Computed values

## the reaction Al(CH3)2* + WF6* → Al(CH3)2F* + WF5* on W(110)
optB88-vdW//rev-vdW-DF2 results
remark: the same calculation in rev-vdW-DF2 missed its lab check; an adsorbed state has a lower form, perhaps behind a barrier; only an estimate, as no saddle converged; the top lies below the separated reactants or products
activation barrier from the separately adsorbed reactants: -0.07 eV

## reaction [Pb(H2O)6]²⁺ + C3H2O4²⁻ ⇌ [Pb(C3H2O4)(H2O)3] + 3 H2O in aqueous solution, ligand, in any protonation state: malonate
PBE0-D3(BJ)/SMD//B3LYP-D4 with no outer waters results
remark: the same calculation in ωB97M-V/SMD missed its lab check; the method's mean absolute error on like measurements is 8.8 log units
log10 of the binding constant at 25 °C: 13.3

## Ru(10-11) slab with a single N-for-Ru substitution at 4.4 Å depth, relaxed N position: off-site
BEEF-vdW on rescaled rev-vdW-DF2 geometries results
remark: the same calculation in rev-vdW-DF2 missed its lab check on pure metals
substitution energy (N taken from gaseous NH3 minus 3/2 H2, Ru returned to solid Ru): 4.17 eV

## Si(100)-(2×1), with one H on each dimer atom, band of the Si-H stretch of SiH bonded to three Si (2 modes per cell) at the reacting site after the step Si-H* + RuCp2 → Si-Ru(C5H5)* + CpH, 1.2 nm² cell
GGA-PBEsol results
remark: the product may have lower forms
harmonic wavenumber (intensity-weighted mean): 2071 cm-1

## amorphous SiBCN containing 8 atomic percent hydrogen (modeled as Si28B24N54C8H10), one Ne atom, site of lowest insertion energy in one supercell, nearest atom of the unperturbed glass 2.57 Å from its center, tightest contact Ne–H 2.58 Å, thermal motion neglected
r²SCAN+rVV10 results
remark: the glass is a bond-switching model
Bader charge of Ne: -0.03 e
largest displacement of an atom of the glass: 0.01 Å
strain energy of the glass: 0.00 eV

## SiH3SiH2* on Si-terminated tetragonal MoSi2(112) with O* preadsorbed at 12.1 nm⁻², A = 1.24 nm²
r²SCAN+rVV10//rev-vdW-DF2 results
remark: the same calculation in rev-vdW-DF2 missed its lab check on clean surfaces; the surface itself rearranges; the layer has a lower arrangement that the search missed; may include a further rebuilding of the surface
formation energy (against SiH4(g) and H2(g)): -0.28 eV
change in adsorption energy from the clean surface (positive if weaker): 0.68 eV

## reaction Al(CH3)3Cl* + RhCl2* → Al(CH3)2Cl* + Rh(CH3)Cl2* on the Al/Rh-terminated RhAl(110) surface
optB88-vdW//rev-vdW-DF2 results
remark: this method puts whole depositions too far uphill; a pose with a barely broken bond is lower
reaction energy (each species adsorbed separately): -0.41 eV

## HfO2:Sc (Pca2₁, 6.25% cation-site substitution, 1.56% of O sites vacant for charge balance), film orientation (111), -1% biaxial strain, Hf30Sc2O63 simulation cell, one quasi-random structure
HSE06 on r²SCAN+rVV10 geometries results
remark: not checked against measurements
computed band gap (counting any defect levels): 5.0 eV

## In2O3 in the Ia-3 structure with 2.08% substitution of O by H (9.5×10²⁰ cm⁻³), periodic dopants in the neutral charge state, lattice vectors of the r2SCAN-relaxed undoped host, spin-orbit effects omitted
HSE06 on r²SCAN geometries results
remark: not checked against measurements
Fermi level above the conduction band edge: 1.043 eV

## AlF3 in amorphous form, reaction AlI* + F* + SiI4(g) → AlI2* + SiFI3(g) at a top Al atom (originally bonded to 5 F), cell area 1.39 nm²
RPBE//r²SCAN+rVV10 results
remark: not checked against measurements; one site of one small amorphous model
reaction energy of the ligand's uptake: 0.25 eV

## GaMe3 adsorbed on Si0.5Ge0.5(100)-(2×1), with one H on each dimer atom, coverage 0.82 per nm², reacted: split into GaC2H6 (on Ge) and CH3 (on Si), 1 Ga-C bond opened
r²SCAN+rVV10 results
remark: not checked against measurements; one random arrangement of the alloy; other products may be lower
reactive adsorption energy from the gas (negative if exothermic): -0.83 eV

## amorphous SiO2 with 4.1 OH per nm², reaction O-H* + Hf(NMe2)4 → O-Hf(NMe2)3* + HNMe2 (Hf(NMe2)4 = tetrakis(dimethylamido)hafnium) at a full inhibitor layer of tris(dimethylamino)(methyl)silane (bound by SiMe(NMe2)3 + H* → SiC5H15N2* + C2H7N; 1.4 per nm²), less one molecule per cell,, 1.45 nm² cell, gas at 10 Pa
transition-state theory on rev-vdW-DF2//r²SCAN+rVV10 results
remark: not checked against measurements; an upper limit; one patch of a glass that a learned potential made; the slab has a lower form; with estimated vibrations
log10 of the reaction probability per collision (250 °C): 0.0

## Ti_6/h-BN monolayer, prior to any reaction with the substrate
HSE06+D3(BJ)//r²SCAN+rVV10 results
remark: the same calculation in r2SCAN+rVV10 missed its lab check; the program warned about an electronic state
energy of the heaped or upright form less the flat-lying form: -0.60 eV

## amorphous form of InGaZnO4, O atom (bonded to 1 In and 2 Ga; 3.35 Å from the defect) at an O vacancy holding one H (charge +1; as H on metal; the missing O was bonded to 1 In, 1 Ga and 2 Zn; nearest metals Ga at 1.9 Å, In at 2.3 Å, Zn at 2.6 Å, Zn at 3.1 Å and In at 3.6 Å)
r²SCAN results
remark: such values missed their lab check; a learned potential made the glass; includes a lasting rearrangement of the glass
quadrupole coupling C_Q of ¹⁷O: 4.13 MHz
field-gradient asymmetry η: 0.67

## tetragonal (P42/nmc) Hf0.75Zr0.25O2, stress-free, one quasi-random Hf24Zr8O64 cell
GGA-PBEsol results
remark: the same calculation in r2SCAN+rVV10 missed its lab check
energy relative to the polar Pca21 phase: 62.8 meV per formula unit

## an isolated pair of neutral Fe and Ta atoms, lowest electronic state found, head-on collision, by centre-of-mass energy
scalar-relativistic ωB97M-V results
remark: not checked against measurements; lacks spin-orbit coupling, which matters here
distance of closest approach (at 1 eV): 1.661 Å
distance of closest approach (at 3 eV): 1.576 Å
distance of closest approach (at 10 eV): 1.415 Å
distance of closest approach (at 30 eV): 1.246 Å
distance of closest approach (at 100 eV): 1.035 Å